Zr2Ti2CN3 in R-3m, no. 166, substitutional H impurity at the N site (next to 3 Ti and 3 Zr), 1 in 12 | SevenNet-0 (machine-learned potential) | substitution energy: 2.33 eV
copper niobium selenide in P-42m, no. 111, substitutional Sb impurity at the Nb site, under -3% of biaxial strain in the (001) plane (on the ordered crystal's own axes), 1 in 4 | MACE-MPA-0 (machine-learned potential) | substitution energy: 3.95 eV
Ba2CuO2Cl in R-3m, no. 166, substitutional Pd impurity at the Cu site, 1 in 4 | DFT (PBEsol) | substitution energy: 1.24 eV
VPt3 in Pm-3m, Ta substituting for V, 1 in 8 | DFT (PBE) | substitution energy: -0.82 eV
HgZnO2 in P3m1, no. 156, substitutional N impurity at the O site (4-fold site), 1 in 18 | DFT (PBEsol) | substitution energy: 3.74 eV
Cs2NaInF6 double perovskite, substitutional K impurity at the Na site, 1 in 4 | DFT (PBE) | substitution energy: 0.05 eV
Bi2Sb4Te9 in P1, no. 1, substitutional P impurity at the Te site (site 3 of 9), 1 in 18 | PET-OMAD-S+D3(BJ) (machine-learned potential) | substitution energy: 0.83 eV
trigonal K3NaSe2O8, substitutional Te impurity at the Se site, 1 in 6 | DFT (PBEsol) | substitution energy: 0.42 eV
SnGe in P63mc, Sb substituting for Ge, 1 in 18 | PET-OMAD-S (machine-learned potential) | substitution energy: 0.07 eV
Pd in Fm-3m, Ni substituting for Pd, 1 in 27 | optB88-vdW (remark: doubtful: it includes the strain energy of another functional's geometry) | substitution energy: 0.24 eV
BaMg2P2 in P-3m1, no. 164, substitutional Cu impurity at the Mg site, 1 in 12 | TPSS (remark: doubtful: it includes the strain energy of another functional's geometry) | substitution energy: 2.39 eV
Al8As7Bi in Pmm2, no. 25, substitutional Si impurity at the Al site (site 4 of 6), 1 in 16 | PET-OMat-S+D3(BJ) (machine-learned potential) | substitution energy: 1.47 eV
LaY2LuO6 in P3m1, no. 156, substitutional Sn impurity at the Lu site, 1 in 4 | SevenNet-l3i5+D3(BJ) (machine-learned potential) | substitution energy: 6.06 eV
Sn3S4Se2 in P-3m1, no. 164, substitutional Ga impurity at the Sn site (next to 6 S), 1 in 12 | PBE+D3(BJ) | substitution energy: 0.75 eV
RbLiO in P63/mmc, Hg substituting for Li, 1 in 8 | DFT (LDA) | substitution energy: 3.69 eV
TiSi in Cmmm, W substituting for Ti, 1 in 16 | DFT (PBEsol) | substitution energy: 1.34 eV